Computed values

At the optB88-vdW//rev-vdW-DF2 level, *HCOOH → *CHOH + *O on C2H5*-precovered Ru(10-15), 5.9 C2H5* nm⁻² (1.35 nm² cell) (remark: the same calculation in rev-vdW-DF2 missed its lab check on clean surfaces' barriers; the layer has a lower arrangement that the search missed; the layer rearranges into a higher form than its reference, and a lower one may exist; the search may have missed a lower arrangement of the layer) shows an energy of the transition state relative to the gas-phase reactant of 0.57 eV and an energy of the transition state less that on the clean surface, both relative to the gas of 1.11 eV.

According to RPBE//rev-vdW-DF2, the reaction IrCp(CO)2* → IrCp(CO)* + CO* on Ir(211) precovered with 5.5 H per nm² (1.82 nm² cell) has an energy of the transition state relative to the gas-phase reactant of -1.13 eV and an energy of the transition state less that on the clean surface, both relative to the gas of 1.48 eV.

According to r2SCAN+rVV10//rev-vdW-DF2, SiH2I2* → SiH2I* + I* on Ni/Si-terminated NiSi(111) with 5.2 I/nm² preadsorbed (1.16 nm² cell) (remark: the same calculation in rev-vdW-DF2 missed its lab check on clean surfaces' barriers; the surface itself rearranges) has an energy of the transition state relative to the gas-phase reactant of 1.25 eV.

At the optB88-vdW//rev-vdW-DF2 level, the reaction Rh(C2H4)2(acac)* → Rh(CH3C(O)CHC(CH2)O)(C2H4)2* + H* on Rh(211) precovered with 1.7 acac per nm² (1.78 nm² cell, acac: acetylacetonate) (remark: the same calculation in rev-vdW-DF2 missed its lab check on clean surfaces' barriers; any barrier to entering the layer is left out) shows an energy of the transition state relative to the gas-phase reactant of -0.79 eV.

According to rev-vdW-DF2, the reaction SiH3CH3* → CH3* + SiH3* on Si-terminated tetragonal WSi2(112) precovered with 16.9 F per nm² (1.24 nm² cell) (remark: this method missed its lab check on clean surfaces' barriers; the layer has a lower arrangement that the search missed; the barrier may be too high, as the path starts above the reactants' lowest state; the surface itself rearranges; counts from the reactant's rearranged layer; the top may be too high, as its layer is in a higher form than the reactant's; may include a further rebuilding of the surface; only an estimate, as no saddle converged) has an energy of the transition state relative to the gas-phase reactant of 5.45 eV.

According to optB88-vdW//rev-vdW-DF2, the reaction TaBr5* → TaBr4* + Br* on Si-terminated TaSi2(10-12) precovered with 13.8 H per nm² (1.53 nm² cell) (remark: the same calculation in rev-vdW-DF2 missed its lab check on clean surfaces' barriers; any barrier to entering the layer is left out) has an energy of the transition state relative to the gas-phase reactant of -0.54 eV.

At the rev-vdW-DF2 level, the bond-breaking step MoCl4* → MoCl3* + Cl* on hydrogen-precovered molybdenum (110), 5.3 H nm⁻² (1.12 nm² cell) (remark: this method missed its lab check on clean surfaces' barriers; the barrier may be too low, as DFT didn't follow the whole path; any barrier to entering the layer is left out) shows an energy of the transition state relative to the gas-phase reactant of -5.43 eV.

According to RPBE//rev-vdW-DF2, the formation of IrF5* and F* from IrF6* on the Al/Ir-terminated IrAl(110) slab with CH3 preadsorbed at a surface density of 6.8 nm⁻² (1.02 nm² cell) (remark: the saddle has no imaginary mode on a rigid slab; any barrier to entering the layer is left out) has an energy of the transition state relative to the gas-phase reactant of -1.51 eV.